Simulation summary

When La3Se4 (R-3m) is calculated with r2SCAN+rVV10, the elastic stiffness c33 is 37.39 GPa and the elastic stiffness c44 is 7.06 GPa.
When Sc2Ni3Cu3 (R32) is calculated with MACE-MPA-0 (machine-learned potential) (remark: without LO-TO splitting), the highest phonon wavenumber at q = 0 (without LO–TO splitting) is 242 cm-1.
We ran r²SCAN on thortveitite-type scandium pyrosilicate and found that its CBM effective mass is 1.96 m_0.
We ran r²SCAN on epsilon-plutonium (remark: not the ground state) and found that its net magnetic moment μ is 6.12 μB per atom.
When wurtzite aluminium arsenide (#186) (+2% uniaxial strain along [0001]) is calculated with GGA-PBEsol, the CBM effective mass is 0.29 m_0. When unstrained AlAs (zinc blende, F-43m) is measured, the electron mass is 0.71 m_e (density-of-states).
When tetragonal Cs$_2$ScI$_5$ (#123) is calculated with optB86b-vdW, the theoretical minimum direct band gap is 1.990 eV.
We ran r²SCAN on orthorhombic ordered Bi$_2$Se$_{0.5}$Te$_{2.5}$ (#44) and found that its average DOS within approximately ±0.2 eV of the Fermi level is 0.594 states/eV per atom.
When trigonal Cr$_5$Si (#164) (on the lattice of Fe5Si) is calculated with PBEsol+DMFT, the maximum long-time d-shell magnetic moment in the paramagnetic phase is 0.433 μB, the maximum equal-time d-shell moment is 2.029 μB and the quasiparticle mass enhancement is 1.381.